Crystal & Space group & Theory & Remark & E_f [eV per atom] \\
\hline
Nb-Sn compound Nb5Sn & Cmmm & LDA & doubtful: it includes the strain energy of another functional's geometry & -0.09 \\